| formula | symmetry | case | functional | remark | surface energy σ [J/m^2] | experiment |
|---|---|---|---|---|---|---|
| monoclinic TiMo2 (010) | P2_1/m | film thickness 11.0 Å | EAM (force field) | - | 1.89 | - |
| orthorhombic Ga3PAsSb (100) | Imm2 | film thickness 4.0 Å | DFT (LDA) | - | 0.64 | - |
| ZnSnO3 | C2/m | (001) surface, 5.9 Å film | PBE+U | doubtful: it includes the strain energy of another functional's geometry | 0.68 | - |
| rhombohedral HfZrCN (11-20) | R3m | film thickness 8.1 Å | rev-vdW-DF2 | doubtful: it includes the strain energy of another functional's geometry | 3.49 | - |
| trigonal Pd5Ni (10-10) | P-3m1 | film thickness 7.2 Å | DFT-PBE | - | 1.55 | - |
| rhombohedral ordered InP0.5Sb0.5 (11-20) | R3m | film thickness 6.7 Å | DFT-PBE | - | 0.41 | - |
| CsCl-type nickel monoaluminide (110) | - | film thickness 6.1 Å | DFT-PBEsol | - | 1.80 | - |
| tetragonal ordered Sn0.5Ge1.5Pb (100) | I-4m2 | film thickness 9.0 Å | DFT (LDA) | doubtful: it includes the strain energy of another functional's geometry | 0.76 | - |
| trigonal Mg2SnS3 (10-10) | P-3m1 | film thickness 16.4 Å | PET-OMat-S (machine-learned potential) | - | 0.63 | - |
| trigonal LiCuClBr (11-20) | P3m1 | film thickness 3.9 Å | WC | doubtful: it includes the strain energy of another functional's geometry | 0.23 | - |
| monoclinic ordered Hf0.5Ti0.5Si (010) | P2_1/m | film thickness 5.6 Å | DFT-PBEsol | doubtful: it includes the strain energy of another functional's geometry | 2.15 | - |
| PtNiGe2 | Pmc21 | (010) surface, 17.9 Å film | PET-OMat-S (machine-learned potential) | - | 1.45 | - |
| orthorhombic ordered AlP0.2As0.8 (100) | Imm2 | film thickness 6.0 Å | PET-MAD-S 1.6 (machine-learned potential) | - | 0.90 | - |
| B2 PdIn (110) | - | film thickness 13.8 Å | SevenNet-l3i5 (machine-learned potential) | - | 0.52 | - |
| trigonal GaAlNP (11-20) | P3m1 | film thickness 8.6 Å | WC | doubtful: it includes the strain energy of another functional's geometry | 0.39 | - |
| trigonal In2GaP3 (11-20) | P3m1 | film thickness 8.1 Å | DFT (LDA) | doubtful: it includes the strain energy of another functional's geometry | 0.78 | - |
| MnP-type nickel monogermanide (100) | - | film thickness 13.3 Å | PET-OMat-S (machine-learned potential) | - | 1.63 | - |
| rhombohedral ordered KCl0.5Br0.5 (10-10) | R-3m | film thickness 6.4 Å | DFT (LDA) | - | 0.36 | - |
| chalcopyrite copper gallium ditelluride (110) | - | film thickness 8.6 Å | DFT-PBE | - | 0.29 | - |
| KNiS2 | C2/c | (001) surface, 5.1 Å film | MACE-MPA-0 (machine-learned potential) | - | 0.30 | - |
| orthorhombic FeCoNi2 (110) | Pmmm | film thickness 8.0 Å | MACE-MPA-0 (machine-learned potential) | - | 2.15 | - |
| trigonal HfSiC2 (11-20) | P3m1 | film thickness 5.0 Å | DFT-PBE | - | 1.79 | - |
| hexagonal La3ScGe3 (11-20) | P-6m2 | film thickness 4.7 Å | PET-OMAD-S (machine-learned potential) | - | 0.81 | - |
| metallic silver (111) | - | film thickness 9.6 Å | EAM (force field) | - | 0.62 | Ag (Fm-3m): mean surface energy 1.14 J/m² |
| tetragonal Co3Cu (100) | I4/mmm | film thickness 5.2 Å | MEAM (force field) | - | 1.94 | - |
| YPb3 | Pm-3m | (111) surface, 11.3 Å film | DFT (LDA) | doubtful: it includes the strain energy of another functional's geometry | 0.59 | - |
| rhombohedral ordered SnS0.5Se0.5 (11-20) | R-3m | film thickness 4.1 Å | DFT-PBEsol | - | 0.21 | - |
| rutile HfO2 | P42/mnm | (110) surface, 10.1 Å film | DFT (LDA) | - | 1.48 | - |
| orthorhombic Nb3V (100) | Pmma | film thickness 6.4 Å | DFT-PBEsol | - | 2.74 | - |
| orthorhombic ordered Mg0.5Zn0.5O (010) | Pmc2_1 | film thickness 22.4 Å | optB88-vdW | doubtful: it includes the strain energy of another functional's geometry | 1.65 | - |
| PdNiGeSi | Pmn21 | (100) surface, 8.4 Å film | PET-OMat-S (machine-learned potential) | - | 1.20 | - |
| cubic elemental tantalum (110) | Im-3m | film thickness 7.0 Å | CHGNet 0.3.0 (machine-learned potential) | - | 1.95 | Ta (Im-3m): mean surface energy 2.5 J/m² (at the melting point) |